Calculated properties

Calculations on a (100) film of NiPt2Te3 (about 8 Å thick (on the ordered crystal's own axes)) with DFT-PBEsol yield an electronic density of states near the Fermi level (within about 0.2 eV) of 0.527 states/eV per atom.
With DFT-r2SCAN, we obtain for the (010) surface of Ti3SeS2 [Cm] (4.9 Å film) an electronic density of states near the Fermi level (within about 0.2 eV) of 0.798 states/eV per atom.
With DFT-PBEsol, we obtain for MnSe [Fm-3m] (remark: not the ground state) an electronic density of states near the Fermi level (within about 0.2 eV) of 0.595 states/eV per atom, an average Fermi velocity of 5.744 10⁵ m/s, a spin polarization around the Fermi energy of -24.37 % and a maximum atom-resolved spin moment of 3.877 μB.
Calculations on the (110) surface of PtNi3 [P4/mmm] (5.6 Å film) with DFT-PBEsol yield an electronic density of states near the Fermi level (within about 0.2 eV) of 1.665 states/eV per atom, a spin polarization around the Fermi energy of -62.61 % and a maximum atom-resolved spin moment of 0.829 μB.
With DFT (LDA), we obtain for the WCoP (010) surface [Pnma] (7.5 Å film) an electronic density of states near the Fermi level (within about 0.2 eV) of 0.990 states/eV per atom.
Calculations on the Mo2WC3 (010) surface [Cm] (8.7 Å film) with DFT-r2SCAN yield an electronic density of states near the Fermi level (within about 0.2 eV) of 0.391 states/eV per atom.
With DFT-r2SCAN, we obtain for the C14 Os2Sc (10-10) surface (8.9 Å film) an electronic density of states near the Fermi level (within about 0.2 eV) of 1.076 states/eV per atom.
With r2SCAN+D3(BJ)-ATM, we obtain for BeAu [P2_13] an electronic density of states near the Fermi level (within about 0.2 eV) of 0.247 states/eV per atom.